Task: estimate the r²SCAN ΔSCF on r²SCAN+rVV10 geometries result for a surface W atom (bonded to 10 W, and to Cl of the adsorbate; level with the adsorbate-free surface's top heavy atom; one of 4 alike) beside the adsorbed product of the step WCl4* → WCl3* + Cl* (earlier: WCl5 dissociates at its bond to Cl) on pristine W(110) (θ = 0.88 nm⁻²) (remark: its lab check passed, but had no case like this; the product may have lower forms).
Answer: core-level W 4f7/2 binding energy (from the Fermi level, calibrated to one measured line) 31.21 eV, core-level W 4f7/2 binding-energy shift (relative to the substrate's own line) -0.18 eV, initial-state part of the W 4f7/2 shift (relative to the substrate's own line) 0.00 eV and final-state (screening) part of the W 4f7/2 shift (relative to the substrate's own line) -0.18 eV

Q: What does r²SCAN on r²SCAN+rVV10 geometries give for the reaction B-N + HBr → B-Br + H-N of one molecule with one B-N bond in amorphous SiBCN with 8% H (modelled as Si28B24N54C8H10) (at one 1.44 Å bond picked as typical, with the attacked B bonded to 2 N and 1 C, and the leaving N to 1 H and 2 B at angles of 104° and 114° to the bond) (remark: the same calculation in r2SCAN+rVV10 missed its lab check on reaction energies; the glass is a bond-switching model; this glass's gap and easiest reactions may be those of defects; the molecule splits at another bond first)?
A: The reaction energy (from the free gas and the empty glass, negative if favourable) is -0.28 eV.

Task: estimate the GGA-PBEsol result for In-substituted wurtzite Zn0.67Mg0.33O (cation-site fraction 4.17%) with compensating cation vacancies (cation-site fraction 2.08%) (cell and ions relaxed to zero stress, one Zn29Mg16In2O48 SQS cell, single ferroelectric domain) (remark: the same calculation in r2SCAN+rVV10 missed its lab check; functionals disagree widely).
Answer: piezoelectric constant d33 23.6 pm/V and piezoelectric constant d33,f of a clamped film (along c) 12.03 pm/V

Task: estimate the RPBE on rescaled r²SCAN geometries result for the hydrogen interstitial in Nb4N3 (I4/mmm) (energetically preferred site, H with 6 neighboring Nb, referenced to H2 gas) (remark: not checked against measurements).
Answer: solution energy (without zero-point energy) -0.41 eV and solution energy (with zero-point energy from r2SCAN) -0.39 eV

Task: estimate the r²SCAN molecular dynamics result for the recoil ejection of SiI from the surface of hydrogen-terminated silicon (111) surface (one H per topmost atom) after replacing 5.2 hydrogen atoms per square nanometer with iodine (kick along the outward normal to the group SiI as a whole, which has 3 Si-Si bonds to the surface and whose Si lies 2.45 Å below the highest atom, 1.15 nm² cell at 0 K, one trajectory after a recoil of 29.17 eV, the departing fragment being the kicked atoms with any ligands that hung on them, less any that have broken away).
Answer: magnetic moment within the departing fragment's atomic spheres (at 64.91 fs) 0.13 μB, magnetic moment within the departing fragment's atomic spheres (at 74.87 fs) 0.07 μB and magnetic moment within the departing fragment's atomic spheres (at 124.79 fs) 0.50 μB

Q: What does HSE06 on r²SCAN geometries give for an O atom (bonded to 3 In; 2.93 Å from the defect) at an O vacancy (charge 0; the missing O was bonded to 2 In and 1 Ga; nearest metals Ga at 1.6 Å, In at 2.0 Å, In at 2.6 Å, In at 3.1 Å and In at 3.4 Å) in amorphous In-Ga-O with In:Ga = 2:1 (remark: such values missed their lab check; a learned potential made the glass)?
A: The quadrupole coupling C_Q of ¹⁷O is 4.03 MHz.

Task: estimate the transition-state theory with Eckart tunneling on r²SCAN-D4//ωB97X-D3(BJ) result for the gas-phase insertion TaH3Cp2 + GeH2 → TaH2(GeH3)Cp2 (remark: the same calculation in ωB97M-V missed its lab check on rates; in ωB97M-V at 300 °C it's limited by collisions, so only an upper bound; overstated, as the saddle lies below the reactants; may be far slower at low pressure).
Answer: log10 of the rate constant in cm³ molecule⁻¹ s⁻¹ (100 °C, high-pressure limit) -9.5, log10 of the rate constant in cm³ molecule⁻¹ s⁻¹ (200 °C, high-pressure limit) -9.5, log10 of the rate constant in cm³ molecule⁻¹ s⁻¹ (300 °C, high-pressure limit) -9.5 and log10 of the rate constant in cm³ molecule⁻¹ s⁻¹ (400 °C, high-pressure limit) -9.4

Task: estimate the r²SCAN+rVV10 result for the reaction OH* + H2O2 → OOH* + H2O (surface group's replacement) on hydroxylated monoclinic HfO2(-111), with 2.3 terminal OH and 2.3 bridging OH per nm² (1.31 nm² cell) (remark: the reference surface relaxed to a lower form; the surface rearranged as it relaxed).
Answer: length of the new Hf-O bond in the product 2.20 Å

Task: estimate the r²SCAN with half a core hole result for an O atom (neighbours Ga at 1.88 Å (which has 4 O), Ga at 1.91 Å (5 O), In at 2.16 Å (5 O)) in amorphous In-Ga oxide (In:Ga = 1:1) (defect-free, quenched sample 5, 1 eV broadening, energy scale calibrated to ZnO's measured peak) (remark: such values missed their lab check; a learned potential made the glass).
Answer: onset of the O K-edge absorption (where the cross-section reaches 0.25 Mb) 532.28 eV, centroid of the O K-edge absorption (over 528 to 548 eV) 538.94 eV, peak energy of the O K-edge absorption (1st of 2 peaks) 535.9 eV and peak energy of the O K-edge absorption (2nd of 2 peaks) 541.1 eV

Task: estimate the HSE06 result for a pair made of a lanthanum-for-aluminum substitution and a germanium-for-aluminum substitution in alpha-Al2O3 (charge +2, spin 1/2, about C1 symmetry, nucleus: Al with 6 O at 1.78 to 2.24 Å, 2.24 Å from the atom with the most spin).
Answer: quadrupole coupling eQVzz/h of ²⁷Al -8.29 MHz, field-gradient asymmetry η 0.78, net spin on the atom (in its Voronoi cell) -0.006 electrons, net s spin on the atom (in its PAW sphere) -0.002 electrons, net p spin on the atom (in its PAW sphere) -0.004 electrons and net d spin on the atom (in its PAW sphere) -0.001 electrons

Q: What does PBEsol + Landauer transport give for the Ti-terminated C49 TiSi2(010) / 8 Cl atoms per nm² / Si2-terminated C49 TiSi2(010) junction (listed from the bottom up, close-packed rows parallel) (remark: the same calculation in r2SCAN missed its lab check on sharp joins of pure metals; an idealized interface)?
A: The specific resistance is 116 fΩ m², the mean electron reflection probability is 96.3 % and the Landauer conductance per area is 0.008317 ×10¹⁵ S/m².

Q: What does B3LYP-D4/C-PCM give for the third transition state in the aqueous cleavage of the Si-O bond of Si(OSiH3)(OH)2-OSiH3 (a cluster model of SiO2) by water (4 further explicit waters, in pure water, associative path; at this point: H transfer)?
A: The Si-O distance (bond to the leaving group) is 1.892 Å and the magnitude of the imaginary frequency is 567 cm-1.

Q: What does GGA-PBEsol give for randomly distributed Ga_Ru substitutional defects in Ru (P63/mmc) (12.0 defects per 100 lattice sites)?
A: The shortest distance from Ga to the nearest Ga is 2.67 Å, the shortest distance from Ga to the nearest Ru is 2.58 Å and the shortest distance from Ru to the nearest Ru is 2.54 Å.

Task: estimate the r²SCAN-D4//ωB97X-D3(BJ) result for the gas-phase dissociative ionization e⁻ + Hf(GeH3)(NMe2)3 → Hf(NMe2)3⁺ + GeH3 + 2 e⁻ (remark: not checked against measurements).
Answer: thermochemical threshold energy at 0 K 8.28 eV

Q: What does RPBE//rev-vdW-DF2 give for H2 on Mo(321) with 6.3 preadsorbed I atoms per nm² (cell cross-section 1.11 nm^2) (remark: a rough estimate, and no saddle)?
A: The energy to press the molecule through the layer, relative to the gas is 0.68 eV.

Q: What does r²SCAN+rVV10 give for a cadmium-for-indium substitution in InSb?
A: The Bader charge of the Cd atom (defect charge -1) is 0.32 e.

Task: estimate the rev-vdW-DF2 result for a layer of adsorbed AlCl on aluminum-terminated NiAl (100) (cell cross-section 1.0 nm^2).
Answer: work function (5.0 per nm²) 5.28 eV, mean Bader charge per adsorbate (5.0 per nm²) -0.22 e, work function (6.0 per nm²) 5.21 eV, mean Bader charge per adsorbate (6.0 per nm²) -0.24 e, work function (7.0 per nm²) 5.29 eV and mean Bader charge per adsorbate (7.0 per nm²) -0.22 e

Q: What does HSE06 give for (Ga, Gd)-codoped w-AlN with Ga on 4.17% and Gd on 4.17% of cation sites (stress-free, Al44Ga2Gd2N48 SQS supercell, one configuration)?
A: The static permittivity perpendicular to c (at fixed strain) is 8.18 and the static permittivity along c (at fixed strain) is 9.67.

Q: What does rev-vdW-DF2 give for the P adatom on the ferromagnetic Ni(100) surface (P at its most stable site, 1.8 atoms/nm²) (remark: this method missed its lab check on pure metals)?
A: The adsorption energy (P taken from gaseous PH3 minus 3/2 H2, negative if exothermic) is -2.48 eV.

Task: estimate the BEEF-vdW on rev-vdW-DF2 geometries result for an ordered monolayer of the alkyne C10H18 (C-H* + R-C≡CH → C-CH=CHR*, R = octyl) on diamond(111), with one H on each top C atom (remark: this kind of calculation missed its lab check).
Answer: packing density with the lowest energy per molecule (out of 3.65, 4.56 and 5.21) 3.65 molecules/nm²

Task: estimate the G0W0@ωB97X-D3(BJ)//ωB97X-D3(BJ) result for gaseous Si(OMe)3 (name: trimethoxosilicon) (remark: not checked against measurements).
Answer: binding energy of occupied level 1 (counted from the highest, with levels of like energy grouped) 8.0 eV, binding energy of occupied level 2 (counted from the highest, with levels of like energy grouped) 11.0 eV, binding energy of occupied level 3 (counted from the highest, with levels of like energy grouped) 11.8 eV, binding energy of occupied level 4 (counted from the highest, with levels of like energy grouped) 12.0 eV, binding energy of occupied level 5 (counted from the highest, with levels of like energy grouped) 12.3 eV and binding energy of occupied level 6 (counted from the highest, with levels of like energy grouped) 12.8 eV

Task: estimate the r²SCAN result for Ti interstitial in a-HfO2 (charge +3 e, most stable site in each amorphous cell, cell-averaged) (remark: a learned potential made the glass).
Answer: Bader charge of Ti 2.01 e and net spin moment 1 μB

Task: estimate the r²SCAN-D4/SMD//B3LYP-D4 result for the cleavage of the In–O bond by aqueous OH⁻ in the InCl2(H2O)-OIn(OH)2(H2O) cluster model of In2O3 (reactants plus 3 explicit H2O, etchant conc. 1 M, hydrolysis route) (remark: this method missed its lab check; includes the metal's uptake of water; the metal may hold too few waters; forms with a further bridge, which can be much lower, were left out).
Answer: Gibbs energy of the reactant complex relative to the separated reactants (25 °C) -87.1 kJ/mol, Gibbs energy of the transition state relative to the separated reactants (In-O breaks, 25 °C) -60.0 kJ/mol and Gibbs energy of the product complex relative to the separated reactants (25 °C) -65.7 kJ/mol

Task: estimate the vdW-DF2 result for Ta(110) with adsorbed CHF3 and no other surface species or termination layer (adsorbed without dissociation, 0.81/nm²) (remark: the same calculation in r2SCAN+rVV10 missed its lab check; the program warned about an electronic state).
Answer: adsorption energy (negative if bound) -0.16 eV